PBEsol gives the (110) surface of TiCrN2 [P4/mmm] (6.2 Å film) a surface energy σ of 1.39 J/m2. LDA gives a (010)-oriented surface of monoclinic Y2Hf2O7 (yttrium hafnate) [C2/m, No. 12] (4.7 Å film) (remark: doubtful: it includes the strain energy of another functional's geometry) a surface energy σ of 1.56 J/m2. SevenNet-l3i5 (machine-learned potential) gives a (110)-oriented surface of Au (gold) (7.2 Å film) a surface energy σ of 0.95 J/m2. As measured, Au (fcc, Fm-3m) has a mean surface energy of 1.4 J/m². PBE gives a (001)-oriented surface of pyrite-type silicon diphosphide [Pa-3, No. 205] (5.7 Å film) (remark: doubtful: it includes the strain energy of another functional's geometry) a surface energy σ of 0.41 J/m2. r²SCAN predicts that the (11-20) surface of InGa2Al2As5 [R3m] (6.2 Å film) (remark: doubtful: it includes the strain energy of another functional's geometry) has a surface energy σ of 0.75 J/m2. vdW-DF-C09 gives the (100) surface of TaNb3V2C6 [C2/m] (13.8 Å film) (remark: doubtful: it includes the strain energy of another functional's geometry) a surface energy σ of 3.58 J/m2. PET-OMat-S (machine-learned potential) predicts that a (11-20)-oriented surface of hexagonal ordered Hf0.5Zr0.5 [P-6m2, No. 187] (6.3 Å film) has a surface energy σ of 1.76 J/m2. r²SCAN predicts that a (001)-oriented surface of tetragonal Hf2Ag [I4/mmm, No. 139] (17.7 Å film) (remark: doubtful: it includes the strain energy of another functional's geometry) has a surface energy σ of 3.06 J/m2. PET-MAD-S 1.6 (machine-learned potential) predicts that a (100)-oriented surface of tetragonal LaRh2B2C [I4/mmm, No. 139] (7.7 Å film) has a surface energy σ of 1.93 J/m2. r²SCAN predicts that a (001)-oriented surface of monoclinic AgAsO2 [C2, No. 5] (18.9 Å film) (remark: doubtful: it includes the strain energy of another functional's geometry) has a surface energy σ of 0.36 J/m2. revPBE+D3 predicts that a (0001)-oriented surface of h-magnesium monoxide (12.7 Å film) (remark: doubtful: it includes the strain energy of another functional's geometry) has a surface energy σ of 1.11 J/m2. Experiment gives MgO (Fm-3m) a mean surface energy of 1 J/m² (298 K, in vacuum). PBE predicts that a (010)-oriented surface of H-lanthanum orthoborate [P2_1/m, No. 11] (7.7 Å film) has a surface energy σ of 1.00 J/m2. SevenNet-0 (machine-learned potential) gives the (11-20) surface of PdNi [R-3m] (5.3 Å film) a surface energy σ of 1.65 J/m2. r²SCAN gives a (100)-oriented surface of orthorhombic AgCu2Sn [Pmn2_1, No. 31] (4.4 Å film) (remark: doubtful: it includes the strain energy of another functional's geometry) a surface energy σ of 0.80 J/m2. SevenNet-l3i5 (machine-learned potential) predicts that a (010)-oriented surface of orthorhombic ordered Ta0.5Nb0.5WMo [Amm2, No. 38] (6.8 Å film) has a surface energy σ of 2.40 J/m2. PBEsol gives a (11-20)-oriented surface of trigonal GeSi4C [P3m1, No. 156] (7.2 Å film) a surface energy σ of 0.93 J/m2. PBE predicts that a (001)-oriented surface of monoclinic LuTaO4 (lutetium orthotantalate) [P2/c, No. 13] (7.9 Å film) has a surface energy σ of 1.35 J/m2. PET-OMat-S (machine-learned potential) predicts that a (001)-oriented surface of B20 RuGe [P2_13, No. 198] (4.8 Å film) has a surface energy σ of 1.25 J/m2. PBEsol+D3 gives a (110)-oriented surface of cubic lithium iodide (4.3 Å film) a surface energy σ of 0.36 J/m2. PBE gives a (100)-oriented surface of tetragonal Ca2CuO2Cl2 (CCOC) [I4/mmm, No. 139] (7.7 Å film) a surface energy σ of 0.76 J/m2. PET-OMAD-S+D3(BJ) (machine-learned potential) predicts that a (111)-oriented surface of cuprite (red copper oxide) (9.8 Å film) has a surface energy σ of 1.28 J/m2. MACE-MPA-0 (machine-learned potential) gives a (010)-oriented surface of monoclinic Zr2PtNi [P2_1/m, No. 11] (4.2 Å film) a surface energy σ of 1.68 J/m2. PET-OMAD-S (machine-learned potential) predicts that a (100)-oriented surface of tetragonal LaBC [I4mm, No. 107] (6.0 Å film) has a surface energy σ of 1.13 J/m2. MACE-MPA-0 (machine-learned potential) gives a (100)-oriented surface of orthorhombic PdNiGaAs [Pmn2_1, No. 31] (5.2 Å film) a surface energy σ of 1.00 J/m2. PBEsol+D3 predicts that a (001)-oriented surface of rutile-type calcium dibromide [P4_2/mnm, No. 136] (11.0 Å film) (remark: doubtful: it includes the strain energy of another functional's geometry) has a surface energy σ of 0.44 J/m2. EAM (force field) gives a (001)-oriented surface of orthorhombic Fe2CoPd [Cmcm, No. 63] (8.1 Å film) a surface energy σ of 1.65 J/m2. PBE predicts that a (010)-oriented surface of orthorhombic ordered Sn0.5Si0.5O2 [Cmmm, No. 65] (12.7 Å film) (remark: doubtful: it includes the strain energy of another functional's geometry) has a surface energy σ of 1.01 J/m2. rSCAN predicts that a (100)-oriented surface of tetragonal LiFeP [P4/nmm, No. 129] (7.3 Å film) (remark: doubtful: it includes the strain energy of another functional's geometry) has a surface energy σ of 1.75 J/m2. r2SCAN+D3(BJ) predicts that a (110)-oriented surface of NaCl (common salt) (9.9 Å film) (remark: doubtful: it includes the strain energy of another functional's geometry) has a surface energy σ of 0.50 J/m2. When NaCl (Fm-3m) is measured, the surface energy is 0.3 J/m² (in air, splitting). PET-OMat-S (machine-learned potential) predicts that a (100)-oriented surface of tetragonal LaPd2Ge2 [I4/mmm, No. 139] (4.3 Å film) has a surface energy σ of 0.98 J/m2. r²SCAN predicts that a (100)-oriented surface of monoclinic Ti2V2CN [C2/m, No. 12] (10.2 Å film) (remark: doubtful: it includes the strain energy of another functional's geometry) has a surface energy σ of 2.51 J/m2. r²SCAN predicts that a (11-20)-oriented surface of rhombohedral ZnSnBi2 [R3m, No. 160] (9.2 Å film) (remark: doubtful: it includes the strain energy of another functional's geometry) has a surface energy σ of 0.42 J/m2.